trigonal Cd2Li7 [P-3m1, trigonal]
functional: RPBE
remark: −1.48 eV and −1.90 eV on other faces
O adsorption energy minus CO adsorption energy (RPBE): -1.70 eV